Computed values

r²SCAN with semicore states gives an O atom (bonded to 2 Ga and 1 Zn at 1.81 to 1.94 Å) in a-GaZnO (Ga:Zn = 2:1) (pristine, quenched model 2) (remark: such values missed their lab check; a learned potential made the glass) a C_Q(¹⁷O) of 5.23 MHz. transition-state theory on rev-vdW-DF2//r²SCAN+rVV10 predicts that the reaction [C2H3O2]* + RuCp2 → C5H5* + [C2H3O2]Ru(C5H5) (RuCp2 = bis(cyclopentadienyl)ruthenium) at a full inhibitor layer of acetic acid (bound by AcOH + OH* → C2H3O2* + H2O; 3.4 per nm²) on amorphous SiO2 with 4.1 OH/nm² (1.45 nm² supercell, gas pressure 10 Pa) (remark: not checked against measurements; from a constrained structure, not a true saddle; one patch of a glass that a learned potential made; the slab has a lower form; with estimated vibrations) has a decadic logarithm of the rate coefficient in s⁻¹ for reaction out of the adsorbed state at 250 °C of -24.5. r2SCAN gives Fe at an interstitial site in HfO2 (hafnium(IV) oxide) (Pca2_1, No. 29) (at the lowest point of the migration energy curve) (remark: not checked against measurements) a V_rel (q = 0) of 10.2 Å³. r²SCAN+rVV10 predicts that F/TiN(100) with 11.2 F atoms nm⁻² adsorbed on the originally clean surface (simulation cell with a 0.71 nm² cross-section parallel to the surface) (remark: from a provisional projection; the slab may be too thin) has a bond-averaged F-Ti ICOHP for added F atoms with Ti coordination number 1 of -6.90 eV and a mean F-Ti bond order (ICOBI) for added F bonded to 1 Ti of 1.03. r2SCAN predicts that an O atom (bonded to 3 In and 1 Zn; 3.93 Å from the defect) at an O vacancy holding two H (charge +2; as one H on metal and a hydroxyl; the missing O was bonded to 2 Ga and 1 Zn; nearest metals Ga at 1.8 Å, Ga at 1.9 Å, Zn at 2.5 Å, Zn at 3.9 Å and Ga at 3.9 Å) in amorphous InGaZnO4 (remark: not checked against measurements; a learned potential made the glass; without the cell's charged background, about 0.2 eV higher per unit of positive charge; with the core hole its sign may differ) has an initial-state chemical shift of the O 1s binding energy from its mean in the defect-free film of -0.17 eV and an initial-state chemical shift of the O 1s XPS binding energy from the same atom's defect-free value of -0.04 eV. PBEsol predicts that an ordered substitutional alloy with P occupying 1/8 of the As sites in GaAs (gallium monoarsenide) (F-43m, No. 216) (Ga8As7P (F-43m), uncharged cell) has a mean a-axis lattice parameter in terms of the host cell of 5.634 Å. rev-vdW-DF2 gives the surface reaction NH(ads) → H(ads) + N(ads) on Mo(321) (remark: not checked against measurements) a ΔE_r (each adsorbed species calculated separately) of -0.26 eV. LAK on r²SCAN geometries predicts that heavily antimony-doped 4H-SiC (P6_3mc) with 0.781% silicon-site substitution (3.8×10²⁰ cm⁻³) (neutral dopant in a periodic supercell, hexagonal site with 4 C neighbors, undoped r2SCAN lattice parameters, 3m site symmetry, without SOC) (remark: not checked against measurements; another form is close in energy, and other methods may prefer it) has an E_F − E_C (rigid-band approximation, undoped host at the same electron concentration) of 0.207 eV and a Fermi-level density of states N(E_F) for the same number of electrons in rigid host bands of 4e+21 per eV per cm³. PBE0-D3(BJ) predicts that gaseous BiMe2(OH) has a R(Bi-C), central atom-ligand of 2.237 Å, a R(Bi-O), central atom-ligand of 2.086 Å, an IAO partial charge of the central Bi atom of 0.98 e and a Bader charge of the central Bi atom of 1.22 e. r2SCAN gives a complex of antisite N on the O sublattice and antisite O on the N sublattice in Si2N2O (disilicon dinitride oxide) (Cmc2_1, No. 36) (charge 0, C1 symmetry, local vibrational mode: the highest of 2, an asymmetric Si-N-Si stretch) (remark: its lab check passed, but had no case like this) a harmonic ¹⁴N → ¹⁵N isotope shift for the defect N atom of -34.5 cm^-1 and a change in harmonic wavenumber when one silicon-28 atom 1.59 Å from the defect's nitrogen is replaced by silicon-30 of -5.7 cm^-1. PBEsol on r²SCAN geometries predicts that an Mg atom inserted into amorphous MgSiO3 (ground-state site in each structural model, averaged over models) (remark: not checked against measurements; a learned potential made the glass; a charge between them is left out, as it didn't stay on the guest) has a (2+/0) thermodynamic transition level above the valence band edge of 2.90 eV. r²SCAN+rVV10 predicts that the reaction Si-Si + H2O → Si-OH + H-Si of one molecule with one Si-Si bond in a-Si:H supercell of composition H12Si108 (hydrogen atomic fraction 10%) (at one 2.43 Å bond picked for a low transition state and for a low product, with the attacked Si bonded to 4 Si, and the leaving Si to 4 Si at angles of 62°, 91° and 119° to the bond) (remark: barely checked against measurements; a learned potential made the glass; probably about 0.2 eV too low, to judge by coupled cluster on molecules; the highest of 2 saddles) has an activation energy E_a from the lowest-energy pre-reaction state at the bond of 0.54 eV. r²SCAN + Boltzmann transport with electron-phonon scattering gives AuGeSc (P6_3mc, No. 186) (remark: this method missed its lab check on Hall coefficients for a constant mean free path; its Fermi surface is small, so slight doping could change this greatly) a low-field ordinary Hall constant at 295 K for a field applied along the a direction (positive if hole-like) of 388 ×10⁻¹⁰ m³/C, a 295 K low-field ordinary Hall coefficient (B along c, electrons negative, holes positive) of 424 ×10⁻¹⁰ m³/C, a low-field ordinary Hall constant at 295 K, averaged over field directions (positive if hole-like) of 400 ×10⁻¹⁰ m³/C and a lattice-scattering-limited Hall mobility at 295 K based on averages over directions of 980 cm² V⁻¹ s⁻¹. r²SCAN on r²SCAN+rVV10 geometries gives a surface Ti atom (bonded to 5 O, and to Cl of the adsorbate; 1.4 Å below the adsorbate-free surface's top heavy atom; one of 2 alike) beside the adsorbed product of the step MoO2Cl2 → MoO2Cl* + Cl* on bare rutile TiO2(110) (coverage 0.87 per nm²) (remark: the product may have lower forms) a ground-state Bader charge of Ti of 2.30 e and a full span of initial-state Ti 2p3/2 XPS shifts within the set of like atoms (highest − lowest) of 0.06 eV. rev-vdW-DF2//r²SCAN+rVV10 gives the reaction Hf(NMe2)4 → HfC8H24N4(H2)* (in which the surface's O-H bond parts, with what it took from the surface in brackets; Hf(NMe2)4 = tetrakis(dimethylamido)hafnium) at a full inhibitor layer of trimethoxy(propyl)silane (bound by Si(nPr)(OMe)3 + H* → SiC5H13O2* + CH4O; 1.6 per nm²) on amorphous Ta2O5 with 4.7 OH per nm² (1.27 nm² cell) (remark: not checked against measurements; one patch of a glass that a learned potential made; the slab has a lower form; the top may be a constrained point on the way into the layer) a transition-state energy relative to the separated reactants of 0.18 eV. PBEsol ΔSCF on r²SCAN+rVV10 geometries predicts that a C atom (in C2H3O2; bonded to 3 H and C) of reacted acetic acid (split into C2H3O2 (on Ga) and H (on O)) on bare β-Ga2O3(010) (coverage 0.73 per nm²) (remark: its lab check passed, but had no case like this; the surface is metastable, as it has a lower form; other products may be lower) has a C 1s core-electron binding energy (CEBE) from the adsorbate-free substrate's vacuum level on a scale anchored to one measured line of 291.54 eV.